- orthorhombic FeB4(001) slab, thickness t = 6.0 Å: r2SCAN meta-GGA magnetic moment per atom 0.14 μB per atom